DFT results

At the GLLB-SC level, zinc-blende magnesium selenide (+1.12% shear strain between [001] and [110]) shows an average electron effective mass of 0.24 m_e.
At the MS1 level, SrCaTeO5 (space group Cm) shows an average electron effective mass of 0.62 m_e.
According to GGA-PBEsol, Mn2CaCs2Te4 (space group No. 12) (+2.4% biaxial strain in the (010) plane, other dimensions held) (remark: doubtful) has an average electron effective mass of 3.57 m_e.
According to GGA-PBEsol, ordered Mg0.5Zn0.5O (space group No. 12) (+1.5% biaxial strain in the (001) plane) has an average electron effective mass of 0.26 m_e.
At the rev-vdW-DF2 level, ordered PbSn3Se3.5S0.5 (space group No. 8) (-2% biaxial strain in the (010) plane) (remark: doubtful) shows an average electron effective mass of 0.19 m_e.
According to PBEsol+D3(BJ), C6H3Cl3 (space group C2/c) (-2.4% biaxial strain in the (001) plane, other dimensions held) has an average electron effective mass of 4.45 m_e.
At the r2SCAN meta-GGA level, 2H-copper aluminum oxide (space group No. 194) (+0.8% uniaxial strain along [11-20]) shows an average electron effective mass of 0.72 m_e.
At the LDA+SOC level, InAlPAs (space group P3m1) shows an average electron effective mass of 0.07 m_e.
According to GGA-PBEsol, PdMgO3 (space group No. 194) has an average electron effective mass of 1.59 m_e.
At the DFT-LDA level, Pb3Sb2O8 (space group C2/m) (+3% biaxial strain in the (001) plane) shows an average electron effective mass of 0.35 m_e.
According to rev-vdW-DF2, TiBr2I2 (space group No. 65) (+1.8% shear strain between [001] and [100]) (remark: doubtful: the gap is so narrow that the bands may be inverted) has an average electron effective mass of 0.42 m_e.
At the r²SCAN+D3(BJ) level, C8H10N2O6 (space group No. 1) (at 4.5 GPa) (remark: doubtful) shows an average electron effective mass of 3.39 m_e.
According to GGA-PBEsol, MgSiAsP (space group C2) (C2 order) has an average electron effective mass of 0.36 m_e.
According to r2SCAN meta-GGA, Cd2SbPO6 (space group Cmcm) (on the lattice of Mg2SbPO6) has an average electron effective mass of 0.72 m_e.
According to mTASK, Ba4Hf3O10 (space group I4/mmm) has an average electron effective mass of 0.53 m_e.
According to r2SCAN meta-GGA, SnCs2Cl2At2 (space group No. 139) (at 1 GPa) has an average electron effective mass of 0.26 m_e.